Calculated properties

* RhNbBaO6 in #149: DFT-HSE06 magnetic moment 0.22 μB/atom
* 4H(b)-TaSe2, vanadium atom occupying a Ta lattice site (site 2 of 2), 25% V: r²SCAN+D3(BJ) lattice constant a 3.448 Å, mean distance from the doped site to its 6 nearest neighbours 2.519 Å, change in volume per atom -1.541 %
* AlAuGeSe4 in #5: TM hole mass (harmonic mean over directions) 1.262 m_e
* In4N3P in P3m1, neutral P vacancy, 32-atom cell, from the pure elements: DFT-r2SCAN formation energy 0.45 eV
* Ir2WTi3 in #123: rev-vdW-DF2 (remark: doubtful: it includes the strain energy of another functional's geometry) formation energy -0.62 eV/atom
* Pb6S5 in #12, (110) facet, 17.6 Å film: N12 (remark: doubtful: it includes the strain energy of another functional's geometry) surface energy 0.23 J/m2
* InSb-IV in Cmcm, W substituting for In (site 1 of 2), 1 in 12: DFT-HSE06 substitution energy 2.66 eV
* NpTe in Fm-3m, (110) surface, 10.8 Å film: DFT-r2SCAN magnetic moment 2.32 μB/atom
* Pd9Ni2Au in P4/mmm, neutral Au vacancy, 48-atom cell, from the pure elements: DFT-r2SCAN formation energy 1.53 eV
* orthorhombic PtGe, (110) facet, 9.4 Å film: r²SCAN+SOC work function 4.79 eV
* PbCdAs2 in #122, neutral As-site vacancy, 32-atom cell, from the pure elements: DFT-r2SCAN formation energy 0.58 eV
* HfAuCuIn, (110) film, about 9 Å thick, with Ni for the outermost Cu: DFT-PBEsol density of states within about 0.2 eV of the Fermi level 0.623 states/eV per atom
* Zn2Hg2CdSe5 in #44, (100) facet, 4.2 Å film: SG4 theoretical band gap 1.47 eV
* SnGe3Se3Te in #160, (11-20) facet, 10.1 Å film: SCAN ionization potential 4.95 eV
* ScSbO4 in #14, (001) facet, 10.5 Å film: DFT (LDA) theoretical band gap 1.98 eV
* InLaMgSr in #216: r²SCAN+rVV10 volume 32.1 Å³/atom
* CdAl2Te4 in P-42m, Ge substituting for Al, 1 in 8: DFT (LDA) (remark: doubtful) net spin moment of the cell 0.489 μB, largest spin moment on one atom 0.093 μB
* Au2CoY8 in #12: DFT-PBEsol density of states within about 0.4 eV of the Fermi level 0.925 states/eV per atom
* WHf3C4 in #12, (010) facet, 8.0 Å film: DFT-r2SCAN density of states within about 0.2 eV of the Fermi level 0.307 states/eV per atom
* ZrSSe in #6, Nb atom occupying a Zr lattice site (next to 4 S and 2 Se), 1 in 8: BEEF-vdW (remark: doubtful) substitution energy 2.12 eV
* In5As2Sb3 in #8: DFT-PBEsol shear modulus (Hill average) 22.46 GPa, Young's modulus (Hill average) 58.14 GPa, Poisson's ratio (Hill average) 0.294, Vickers hardness (empirical estimate) 3.392 GPa, longitudinal speed of sound in a polycrystal 3.688 km/s, transverse speed of sound in a polycrystal 1.991 km/s
* AlGaBaTe4 in #125, (100) facet, 16.8 Å film: DFT (LDA) (remark: doubtful: it includes the strain energy of another functional's geometry) surface energy 0.34 J/m2
* tetragonal Mo5Si3: DFT-r2SCAN density of states within about 0.4 eV of the Fermi level 0.611 states/eV per atom
* Au2RhSc in #119, (100) facet, 6.1 Å film: DFT-r2SCAN surface energy 1.68 J/m2